Computed values

ordered Ga0.6Al0.4P0.4As0.6 (Imm2)
functional: mBJ
hole eff. mass (directional harmonic avg.): 0.271 m_e

Mg6ZnS7 (R-3m), [0001] axis strained uniaxially by -2%
functional: GGA-PBEsol
hole eff. mass (directional harmonic avg.): 0.502 m_e
energy relative to the unstrained structure: 2.968 meV per atom
applied uniaxial stress (σ > 0 for tension): -2.678 GPa

Pb2SnTiO6 (P4mm), [110] axis strained uniaxially by +1.2%
functional: GGA-PBE
hole eff. mass (directional harmonic avg.): 0.635 m_e
energy relative to the unstrained structure: 0.876 meV per atom
applied uniaxial stress (σ > 0 for tension): 1.728 GPa

GeSiN2O (P21), under biaxial strain of +3% in the (100) plane, other dimensions fixed
functional: GGA-PBE
hole eff. mass (directional harmonic avg.): 3.889 m_e
energy relative to the unstrained structure: 19.23 meV per atom
average in-plane stress (tensile positive): 7.890 GPa

ordered ScIn0.5Al0.5O3 (R3)
functional: GGA-PBE
remark: doubtful
hole eff. mass (directional harmonic avg.): 1.823 m_e

Ta3VO10 (P4mm)
functional: PBE+U
hole eff. mass (directional harmonic avg.): 1.483 m_e

BiAlO3 (R3m), ε_biax = +0.5% in the (0001) plane
functional: GGA-PBEsol
hole eff. mass (directional harmonic avg.): 1.380 m_e
energy relative to the unstrained structure: 0.504 meV per atom
average in-plane stress (tensile positive): 1.852 GPa

Mg2SnS4 (Pnma), -1.2% uniaxial strain along [010]
functional: DFT-LDA
hole eff. mass (directional harmonic avg.): 0.926 m_e

ordered GeS0.5Se1.5 (C2)
functional: PBE+D3
remark: doubtful
hole eff. mass (directional harmonic avg.): 0.539 m_e

willemite-II Si3N4 (I-43d)
functional: GGA-PBEsol
remark: doubtful
hole eff. mass (directional harmonic avg.): 1.314 m_e

orthorhombic MgGeN2, ε_biax = -2% in the (001) plane
functional: DFT-LDA
hole eff. mass (directional harmonic avg.): 0.664 m_e
energy relative to the unstrained structure: 10.86 meV per atom
average in-plane stress (tensile positive): -7.602 GPa

ordered LiTa0.5Nb0.5O3 (C2), [010] axis strained uniaxially by +1%
functional: GGA-PBE
hole eff. mass (directional harmonic avg.): 1.474 m_e

ordered MoSSe0.5Te0.5 (Pm)
functional: vdW-DF
hole eff. mass (directional harmonic avg.): 3.394 m_e

Ga3B3N5As (Cm)
functional: GGA-PBEsol
remark: doubtful
hole eff. mass (directional harmonic avg.): 0.390 m_e

ordered InSe0.5S0.5 (P-6m2)
functional: PBE+D3(BJ)
hole eff. mass (directional harmonic avg.): 0.176 m_e

PbAl2Te4 (I422)
functional: rev-vdW-DF2
hole eff. mass (directional harmonic avg.): 0.479 m_e
Hill-averaged shear modulus GH: 13.42 GPa
E_VRH: 34.95 GPa
elastic stiffness c11: 36.58 GPa
elastic stiffness c12: 26.71 GPa

CdAlGaS4 (I-4), ε_biax = -1% in the (110) plane
functional: GGA-PBE
hole eff. mass (directional harmonic avg.): 0.516 m_e

TaNb2VO10 (Pm)
functional: MS2
hole eff. mass (directional harmonic avg.): 2.477 m_e

NaBiS2 (I41/amd), ε_biax = -2% in the (001) plane
functional: GGA-PBEsol
hole eff. mass (directional harmonic avg.): 0.101 m_e
energy relative to the unstrained structure: 10.47 meV per atom
average in-plane stress (tensile positive): -3.701 GPa

YScGa4N6 (Cm)
functional: r²SCAN
hole eff. mass (directional harmonic avg.): 1.408 m_e

8H-SiC
functional: r²SCAN+D3(BJ)
hole eff. mass (directional harmonic avg.): 0.610 m_e
experiment: SiC (6H, P63mc): hole mass 1 m_e (p-type, Hall measurements)

Li4AsH (I41/a), [001] axis strained uniaxially by -2.25%
functional: AM05
hole eff. mass (directional harmonic avg.): 1.025 m_e
energy relative to the unstrained structure: 1.689 meV per atom
applied uniaxial stress (σ > 0 for tension): -1.350 GPa

GeHfO4 (Cmmm)
functional: GGA-PBEsol
hole eff. mass (directional harmonic avg.): 1.673 m_e

AlInO3 (R-3)
functional: WC
hole eff. mass (directional harmonic avg.): 2.144 m_e

Na2Mg3Te4 (P-43m)
functional: WC
hole eff. mass (directional harmonic avg.): 0.501 m_e

Na2HfMoO6 (R3), [1-100] axis strained uniaxially by +0.5%
functional: GGA-PBEsol
remark: doubtful
hole eff. mass (directional harmonic avg.): 3.759 m_e

ordered Mo0.5W0.5O3 (P4mm), [110] axis strained uniaxially by -1.2%
functional: GGA-PBE
remark: doubtful: the cells may differ in a second way, such as a distortion that only some of them made, so their differences needn't come from the stated change
hole eff. mass (directional harmonic avg.): 2.398 m_e

ScGa2AlO6 (R3)
functional: GGA-PBE
remark: doubtful
hole eff. mass (directional harmonic avg.): 2.169 m_e

SrPbHfTiO6 (I-4), ε_biax = +2% in the (100) plane
functional: LAK
hole eff. mass (directional harmonic avg.): 1.087 m_e

ordered MoSe0.25S1.75 (Cm), ε_biax = +0.75% in the (001) plane
functional: PBE+D3(BJ)
hole eff. mass (directional harmonic avg.): 0.765 m_e
energy relative to the unstrained structure: 0.698 meV per atom
average in-plane stress (tensile positive): 1.046 GPa

Pb2InNbO6 (P4/mmm)
functional: GGA-PBE
remark: doubtful
hole eff. mass (directional harmonic avg.): 0.721 m_e

Pb2SnZrO6 (P4/mmm)
functional: rSCAN
remark: doubtful
hole eff. mass (directional harmonic avg.): 1.645 m_e